Computed values

Within r2SCAN+D3(BJ)-ATM+SOC, Pt4W in I4/m, tetragonal (remark: doubtful: it includes the strain energy of another functional's geometry) is found to have a formation energy of -0.24 eV/atom.